Calculated properties

Crystal, Symmetry, Case, Method, net magnetization [μB/atom]
V4C3N, Pm-3m, on the lattice of Ti4C3N, PBE, 0.00
Mn3CdTe4, R3m, +0.8% biaxial strain in the (0001) plane, PBE, 1.88
H4MnO2Cl2, C2/m, -, AM05, 0.56
AgGdS2, R3m, -1.2% biaxial strain in the (0001) plane, PBE, 1.75